Calculated properties

## HfO2 (Pca21), Sc on Hf's site next to Ta on Hf's site, charge +1, spin 1/2, about C1 symmetry, nucleus: Hf with 7 O at 2.01 to 2.24 Å, 2.24 Å from the atom with the most spin
PBEsol on HSE06 geometries results
remark: the electron may be partly the host's own
net spin on the atom (in its Voronoi cell): -0.009 electrons

## α-cristobalite SiO2(101) with 4.9 NH2 per nm², etch step (*O)3SiF + HF(g) + HF(g) → (*O)2SiF2 + *OH + HF(g) (HF breaking the Si-O back bond, with a second HF as the proton's relay), 1.63 nm² cell
HSE06-D3(BJ)//r2SCAN+rVV10 with a ωB97M-V cluster correction results
remark: r2SCAN+rVV10 missed its lab check on barriers; a better way to the gas may need less; the surface is metastable, as it has a lower form
overall barrier (largest rise from any state to a later one, desorption included): 1.39 eV

## splitting of surface-bound SiCl₃N(CH₃)₂ into surface-bound SiCl₂N(CH₃)₂ and one chlorine adatom on the nickel/silicon-terminated (010) face of NiSi (b the shortest axis, c the longest)
harmonic transition-state theory on rev-vdW-DF2 results
remark: this method missed its lab check on barriers
log10 of the forward rate constant in s⁻¹ (200 °C): 9.5
log10 of the forward rate constant in s⁻¹ (300 °C): 9.8
log10 of the forward rate constant in s⁻¹ (400 °C): 10.0
log10 of the backward rate constant in s⁻¹ (300 °C, per site at unit coverages): -1.5
log10 of the reaction probability per collision from the gas (300 °C): -2.2

## a single Ru adatom on monolayer h-BN under 1.5% of biaxial tension
transition-state theory on rev-vdW-DF2 with r2SCAN+rVV10's prefactor results
remark: the same calculation in r2SCAN+rVV10 missed its lab check on barriers
rate per path of hopping in the easiest direction (25 °C): 900000 s⁻¹
rate per path of hopping in the easiest direction (100 °C): 1.9e+07 s⁻¹
rate per path of hopping in the easiest direction (250 °C): 5.9e+08 s⁻¹
rate per path of hopping in the easiest direction (400 °C): 4e+09 s⁻¹

## initially pristine α-Al₂O₃(1-102) with HF adsorbed at 8.2 nm⁻², removal of one surface atom as H2O(g), surface unit cell of 1.22 nm²
r2SCAN+rVV10 results
remark: not checked against measurements; an upper bound
removal energy (at the easiest site found, with any ligands taken from the surface): 2.92 eV

## (100) silicon with a 2×1 dimer reconstruction and every dimer atom singly F-terminated, etch step (*Si)2(*SiF)Si• + SF4(g) → (*Si)2(*SiF)SiF + SF3(g) (the dangling bond taking F from SF4), 1.18 nm² supercell
HSE06-D3(BJ)//r2SCAN+rVV10 with a ωB97M-V cluster correction results
remark: not checked against measurements; a structure isn't fully relaxed
reaction energy (from the separated reactants to the separated products): -1.61 eV
desorption energy of the gaseous product: 0.14 eV

## reaction Al(CH3CH(CH2)CH3)2(dmap)* → Al(CH3CH(CH2)CH3)2* + dmap* on Al-terminated NiAl(100), dmap: 1-dimethylamino-2-propoxide
optB88-vdW//rev-vdW-DF2 results
remark: the same calculation in rev-vdW-DF2 missed its lab check
activation barrier from the adsorbed reactant: 0.76 eV
energy of the transition state relative to the gas-phase reactant: -2.06 eV

## bare Ru(0001), band of the W-F stretch of F bonded to Ru and W (the higher in wavenumber of 2 such; one mode per cell) at the reacting site after the step WF6 → WF5* + F*, 1.0 nm² cell
r2SCAN+rVV10 results
remark: such values missed their lab check in r2SCAN+rVV10; the product may have lower forms
harmonic wavenumber: 437 cm-1

## non-crystalline HfO₂ layer over a non-crystalline SiO₂ underlayer, interstitial H (charge +1; 4.0 Å into the amorphous HfO2 from the interface; nearest its centre are H at 0.0 Å, O at 1.0 Å and O at 2.0 Å) in a stack
PBEsol on HSE06 geometries results
remark: atoms' shifts narrowly missed their lab check; one small model of the interface; includes a wider rearrangement of the stack
initial-state O 1s binding-energy shift caused by the defect (one atom 1.0 Å from the defect's centre): 1.47 eV
initial-state O 1s binding-energy shift caused by the defect (one atom 2.0 Å from the defect's centre): 0.37 eV
initial-state O 1s binding-energy shift caused by the defect (one atom 2.5 Å from the defect's centre): -0.04 eV
initial-state O 1s binding-energy shift caused by the defect (one atom 2.7 Å from the defect's centre, the lower in value of 2 sorts there): 0.09 eV
initial-state O 1s binding-energy shift caused by the defect (one atom 2.7 Å from the defect's centre, the higher in value of 2 sorts there): 0.23 eV
initial-state Hf 4f binding-energy shift caused by the defect (one atom 2.7 Å from the defect's centre): 0.40 eV

## product complex (PC) for the ligand exchange InCl₃(g) + In(CH₃)₃(g) → In(CH₃)Cl₂(g) + In(CH₃)₂Cl(g), singlet spin state
PBE0-D3(BJ)//ωB97X-D3(BJ) results
remark: not checked against measurements
enthalpy at 298 K relative to the separated reactants: -196.4 kJ/mol

## amorphous In-Ga-Zn oxide (In:Ga:Zn = 2:1:3), In atom (neighbours O at 2.18, 2.20, 2.21, 2.23 and 2.33 Å; H at 1.89 Å; nearest metal Zn at 2.99 Å; 1.89 Å from the defect) at an O vacancy holding one H (charge +1; as H on metal; the missing O was bonded to 3 In; nearest metals In at 2.1 Å, In at 2.2 Å, In at 2.6 Å, Ga at 2.7 Å and Ga at 3.2 Å)
HSE06 ΔSCF on r2SCAN geometries results
remark: not checked against measurements; a learned potential made the glass; without the cell's charged background, about 0.2 eV higher per unit of positive charge
core-level In 3d binding-energy shift (relative to its element's mean in the defect-free film): 0.28 eV

## uncharged aqueous species [Ge(C₄H₄O₆)(H₂O)], trigonal pyramidal, singlet, ligand bound by 1 alcohol O and 1 carboxyl O, protonated at alcohol O and carboxyl O; ligand, in any protonation state: L-tartrate
B3LYP-D4/C-PCM with 12 explicit outer waters results
mean bond length from Ge to the ligand's alcohol O: 1.888 Å
mean bond length from Ge to the ligand's carboxyl O: 1.980 Å
mean bond length from Ge to water: 2.082 Å
number of hydrogen bonds donated to the outer waters: 3
number of hydrogen bonds accepted from the outer waters: 5

## normal Si–Si bond carrying an added N atom close to the Si(001)/SiO₂ interface, distance from interface 2 into the amorphous SiO₂: 0.2 Å
HSE06 results
remark: one site in one model; shallow levels aren't counted; the defect moves or rebonds away from this site; its rebonding leaves an atom further out short of a bond
stable charge with the Fermi level at the VBM of Si: 1 e
stable charge with the Fermi level at the CBM of Si: -1 e

## surface reaction HCOOH_ads → COOH_ads + H_ads on Rh(111) with 3.0 × 10¹⁴ cm⁻² of preadsorbed PF₃, 1.01 nm² surface supercell
rev-vdW-DF2 results
remark: this method missed its lab check on clean surfaces' barriers; the clean surface's value is doubtful
energy of the transition state less that on the clean surface, both relative to the gas: -0.11 eV

## O vacancy in the near-interface region of SiO₂ on polar-face Al₀.₂₅Ga₀.₇₅N, 1.4 Å into the amorphous SiO2 from interface 1, the metal face, (0001), of Al0.25Ga0.75N against SiO2, total charge 0, reaction: among the atoms of the O vacancy + H2, a step that breaks Al-O, Si-Si and H-H and forms Ga-O, Ga-O, Ga-H, Si-H and Si-H
r2SCAN results
remark: one path at one site in one model; a more direct path may be much lower; may include a change elsewhere in the stack; only H's modes are counted; not checked against measurements
zero-point correction to the forward barrier (with hydrogen): 0.004 eV
zero-point correction to the forward barrier (with deuterium): 0.003 eV
zero-point correction to the reverse barrier (with hydrogen): -0.065 eV
zero-point correction to the reverse barrier (with deuterium): -0.046 eV
zero-point correction to the reaction energy (with hydrogen): 0.068 eV
zero-point correction to the reaction energy (with deuterium): 0.048 eV

## magnesium oxide, Pd incorporated on the Mg sublattice (Pd_Mg), total magnetic moment 0 μB for q = +2 and 1 μB for q = +1
HSE06 results
remark: the carrier changes its orbital on the way; from an extrapolated curve; such barriers missed their lab check, and real ones can be far lower
classical capture barrier from the configuration-coordinate curves (electron capture at charge +2): 2.05 eV

## Si dangling bond with three Si back-bonds in the near-interface region of Si(001) covered by HfO₂, 0.7 Å into the Si from interface 2, the lower (001) face of Si against HfO2, total charge 0, reaction: Si• + H2S → Si-SH + H
r2SCAN results
remark: one path at one site in one model; a route with other bond changes is lower; the released atom ends up bonded, not free; not checked against measurements
energy of the transition state relative to the neutral dangling bond alone and H2S in the gas: 0.40 eV

## bare Au(111), ordered monolayer of the sulfonic acid C8H18O3S (R-SO3H → RSO3* + ½ H2, R = octyl), 3.92 molecules per nm², 2 per cell
r2SCAN+rVV10 on rev-vdW-DF2 geometries results
remark: this kind of calculation missed its lab check; such changes were mostly too negative; without the herringbone reconstruction
change in work function on coating: -0.06 eV

## hafnium (P6₃/mmc, No. 194), substitutional Si (Si_Hf)
RPBE on r2SCAN geometries results
remark: not checked against measurements
solution energy (against bulk Si): -0.50 eV

## symmetric Σ7 (321)[-111] tilt grain boundary in RuAl (CsCl structure) decorated with Co on Ru sites, solute coverage of 1.0 nm⁻²
r2SCAN + Landauer transport results
remark: this method missed its lab check on pure metals' clean boundaries; what a magnetic solute adds depends strongly on the functional; the functionals differ on the solute's moment; may not be converged
specific resistance of one spin channel alone (spin up): 2.00 fΩ m²
specific resistance of one spin channel alone (spin down): 2.08 fΩ m²

## zirconium nitride (Fm-3m, No. 225), vacancy-assisted Sb migration, Zr-site substitutional–vacancy pair, vacancy also on the Zr site
PBEsol on r2SCAN geometries results
remark: not checked against measurements; activation energies built on it missed their lab check
migration barrier (in all three dimensions): 4.26 eV
top of the highest hop in which the guest moves (above the lowest guest-vacancy pair): 1.79 eV

## inward diffusion of B at the Al-terminated γ-TiAl(110) surface, indices of the four-atom cell, 1.5 B atoms/nm², from its most stable site up to 2.15 Å deep to that 2.15 to 5 Å deep
rev-vdW-DF2 results
remark: not checked against measurements; a whole plane shifted sideways, so it may depend on the slab's size
overall barrier (without zero-point energy): 2.19 eV
zero-point correction to the barrier: -0.04 eV
rate prefactor (300 °C): 1e+13 s⁻¹

## near-interface indium dangling bond (backed by two phosphorus atoms and one oxygen atom) in a stack of HfO₂ on indium-terminated InP(001), 0.9 Å into the InP from interface 2, the lower cation-terminated (001) face of InP against HfO2, total charge +1, reaction: In-H → bare In + H in a nearby bond
HISS + transition-state theory with a kT/h prefactor results
remark: one path at one site in one model; an end point may not be fully relaxed; more than one step, with one saddle converged; the products have a lower arrangement; not checked against measurements
log10 of the zero-point-corrected reverse rate per second (at 125 °C): 6.4
log10 of the zero-point-corrected reverse rate per second (at 400 °C): 9.3

## rutile TiO₂ with 1 Ti replaced by Be and 2 by Sb in a supercell of 16 formula units, most stable configuration found, cell and ions fully relaxed, P1 symmetry, ideal rutile axes (a ≤ b)
PBEsol results
remark: not checked against measurements; the rutile cell is partly reconstructed; the rutile cell can't hold a distortion that may lower it; the cell is polar, so this may be a frozen ferroelectric's response; undoped rutile TiO2 comes out much too soft; includes local shifts around the defects
ionic polarization from formal charges: 9.9 μC/cm²